With PET-OMat-S (machine-learned potential), we obtain for Ta$_5$PbGe$_6$ [Cmmm] a lowest optical phonon at the zone centre (negative if imaginary) of 27.72 cm⁻¹. Calculations on RuHfK$_2$O$_6$ [Fm$\bar{3}$m] with MACE-MPA-0 (machine-learned potential) yield a lowest optical phonon at the zone centre (negative if imaginary) of 143.8 cm⁻¹. Calculations on C$_4$H$_{10}$N$_2$S$_4$ [P2$_1$/c] (pressurized to 8 GPa) with r2SCAN+D3(BJ) yield a lowest optical phonon at the zone centre (negative if imaginary) of 52.28 cm⁻¹. Calculations on TiZrSi$_2$Se$_2$ [P4mm] with DFT (PBEsol) yield a lowest optical phonon at the zone centre (negative if imaginary) of 126.5 cm⁻¹. Calculations on Mg2SnBeSe4 [C2/m] with PET-OMat-S+D3(BJ) (machine-learned potential) yield a lowest optical phonon at the zone centre (negative if imaginary) of -171.3 cm⁻¹. With PET-OMAD-S (machine-learned potential), we obtain for Pt3Cu2 [R-3m] a lowest optical phonon at the zone centre (negative if imaginary) of 44.11 cm⁻¹. Calculations on Mg2HfAl [P4/mmm] with MACE-MPA-0 (machine-learned potential) yield a lowest optical phonon at the zone centre (negative if imaginary) of 156.4 cm⁻¹. With PET-OMat-S (machine-learned potential), we obtain for HgZrSc$_4$ [P4/mmm] a lowest optical phonon at the zone centre (negative if imaginary) of 57.08 cm⁻¹. Calculations on TiTa3C3Si [R3m] with MACE-MPA-0 (machine-learned potential) yield a lowest optical phonon at the zone centre (negative if imaginary) of 49.66 cm⁻¹. Calculations on Ca6Tl2O [Fm-3m] with hybrid DFT (HSE06) yield a lowest optical phonon at the zone centre (negative if imaginary) of -29.18 cm⁻¹. Calculations on C$_2$N$_2$O$_6$S$_2$ [C2/c] (pressurized to 6 GPa) with HSE06+D3(BJ) yield a lowest optical phonon at the zone centre (negative if imaginary) of 81.95 cm⁻¹. With EAM (force field), we obtain for TaCo4Cu [F-43m] a lowest optical phonon at the zone centre (negative if imaginary) of -45.89 cm⁻¹. Calculations on Al$_4$InN$_2$As$_3$ [I$\bar{4}$m2] with SevenNet-0 (machine-learned potential) (remark: doubtful: it relaxed to a cell whose proportions differ from the given one's by over 8%) yield a lowest optical phonon at the zone centre (negative if imaginary) of 16.45 cm⁻¹. Calculations on HgBr$_2$ [Cmc2$_1$] (pressurized to 4.5 GPa) with r2SCAN+D3(BJ) yield a lowest optical phonon at the zone centre (negative if imaginary) of 28.95 cm⁻¹. Calculations on NiPdFe [C2/m] with MACE-MPA-0 (machine-learned potential) yield a lowest optical phonon at the zone centre (negative if imaginary) of 131.6 cm⁻¹. Calculations on C$_4$H$_6$O$_2$Se$_2$ [P$\bar{1}$] (constrained to the C$_4$H$_6$O$_2$S$_2$ lattice) with PET-OMAD-S+D3(BJ) (machine-learned potential) yield a lowest optical phonon at the zone centre (negative if imaginary) of 43.37 cm⁻¹. Calculations on ReNb$_8$ [I4/mmm] with PET-OMat-S (machine-learned potential) yield a lowest optical phonon at the zone centre (negative if imaginary) of 106.5 cm⁻¹. Calculations on CsClF$_2$ [R$\bar{3}$m] with DFT (PBEsol) yield a lowest optical phonon at the zone centre (negative if imaginary) of 48.27 cm⁻¹. Calculations on orthorhombic Ga$_4$AlInN$_6$ [Cmmm] (-1.6% axial strain in the [001] direction) with DFT (PBEsol) yield a lowest optical phonon at the zone centre (negative if imaginary) of 88.62 cm⁻¹. With Stillinger-Weber (force field), we obtain for Cd2Zn2SeTe3 [P-4m2] a lowest optical phonon at the zone centre (negative if imaginary) of 56.00 cm⁻¹. With DFT (PBEsol), we obtain for AuSbO$_2$ [R$\bar{3}$m] a lowest optical phonon at the zone centre (negative if imaginary) of -71.76 cm⁻¹. Calculations on Ag4CuAl3 [P2/m] with hybrid DFT (HSE06) yield a lowest optical phonon at the zone centre (negative if imaginary) of 55.87 cm⁻¹. Calculations on CuAlCo$_2$ [P4mm] with DFT (PBEsol) yield a lowest optical phonon at the zone centre (negative if imaginary) of 172.2 cm⁻¹. Calculations on C$_6$Al$_2$Cl$_{10}$N$_2$S$_4$ [P$\bar{1}$] (pressurized to 1 GPa) with r2SCAN+D3(BJ) yield a lowest optical phonon at the zone centre (negative if imaginary) of 37.13 cm⁻¹.